When ordered Sc₀.₅Ga₀.₅BN₂ in P-42m, No. 111 (+0.8% strain applied along the [110] axis) is calculated with PBEsol, the cell length a is 4.013 Å, the cell parameter along the c axis is 4.446 Å, the calculated density is 4.461 g cm⁻³, the mean nearest-neighbour (NN) spacing is 1.730 Å, the smallest first-neighbour distance of nitrogen is 1.643 Å and the first-shell N bond distance (max.) is 1.655 Å.
When HfMo₂N₃ in P6₃/mmc, No. 194 is calculated with PBE, the average DOS within approximately ±0.4 eV of the Fermi level is 0.353 states/eV per atom and the total energy with respect to the P-3m1-ordered phase is -3.246 meV/atom.
We ran EAM (force field) on Al₆Co₂Pt in P4/mmm, No. 123 (under 2 GPa pressure) and found that its volume is 16.7 Å³/atom.
We ran LDA on SrCaTi2O6 in I-42m and found that its lowest zone-center optical phonon frequency (negative if imaginary) is -77.36 cm⁻¹, its direction-averaged optical dielectric constant is 6.377, its polarization-averaged long-wavelength refractive index is 2.525 and its birefringence (n_e − n_o) is 0.012.